DFT results

Crystal & System & Method & Remark & Standard Gibbs energy difference (products − reactants) at 25 °C [kJ mol⁻¹] \\
\hline
aqueous conversion of [Ti(C2H5O2)(OH)3] (distorted trigonal bipyramidal, singlet, ligand bound by 1 alcohol O and 1 alcohol OH, protonated at coordinated alcohol O) to [Ti(C2H5O2)(OH)3(H2O)] (octahedral, singlet, ligand bound by 1 alcohol O and 1 alcohol OH, protonated at coordinated alcohol O) & balanced by liquid water; ligand, in any protonation state: ethylene glycol & ωB97M-V/SMD//B3LYP-D4 with no outer waters & not checked against measurements & 16.0 \\